Computed values

| formula | system | functional | remark | result |
|---|---|---|---|---|
| pristine p(2×2)-reconstructed Si(100) with buckled dimers | C atom (in CHO2; bonded to H and 2 O) of reacted HCOOH (split into CHO2 (on Si) and H (on Si)), adsorbate coverage of 0.85 per nm² | HSE06 ΔSCF on r2SCAN+rVV10 geometries | not checked against measurements; other products may be lower; less sure, as electrons probably drifted into a level that the hole pulls down | C 1s core-level shift relative to C bonded to H and 2 O in gas-phase HCOOH -2.59 eV |
| hydroxylated α-Al2O3(0001) (15.3 bridging OH/nm²) | C atom (in C6H18N3Zr; bonded to 3 H and N; one of 6 alike) of the adsorbed product of the step O-H* + Zr(NMe2)4 → O-Zr(NMe2)3* + HNMe2, adsorbate coverage of 0.73 per nm² | r2SCAN ΔSCF on r2SCAN+rVV10 geometries | not checked against measurements; the product may have lower forms | C 1s core-level shift relative to C bonded to 3 H and N in gas-phase Zr(NMe2)4 -1.58 eV; C 1s initial-state CLS (vs. C bonded to 3 H and N in gas-phase TDMAZr) -0.79 eV; final-state (screening) part of the C 1s shift (relative to C bonded to 3 H and N in gaseous Zr(NMe2)4) -0.79 eV |
| Mo(110) with half a monolayer of O adsorbed at three-fold hollows in a (2×1) pattern | C atom (in C2F3O2; bonded to 2 O and C) of reacted CF3COOH (split into C2F3O2 (on Mo) and H (on Mo)), adsorbate coverage of 0.89 per nm² | RPBE ΔSCF on r2SCAN+rVV10 geometries | not checked against measurements; other products may be lower | C 1s core-electron binding energy shift (ΔCEBE) from C attached to 2 O and another C in an isolated CF3COOH molecule, with the adsorbate-free slab's work function added -3.89 eV |
| monoclinic HfO2(-111) hydroxylated to 2.3 bridged and 2.3 terminal OH groups/nm² | C atom (in C8H21HfN2O; bonded to 2 H, N and C; one of 4 alike) of the adsorbed product of the step O-Hf(NEt2)3* + H2O → O-Hf(NEt2)2(OH)* + HNEt2 (earlier: Hf(NEt2)4 binds at O-H and loses NEt2 as HNEt2), adsorbate coverage of 0.76 per nm² | HSE06 ΔSCF on r2SCAN+rVV10 geometries | not checked against measurements; the product may have lower forms | core-level C 1s binding-energy shift (relative to C bonded to 2 H, N and C in gaseous Hf(NEt2)4) 0.12 eV |